With HSE06 hybrid DFT, we obtain for CdSn2S3 (space group Imm2) (remark: doubtful) a theoretical bandgap of 0.54 eV.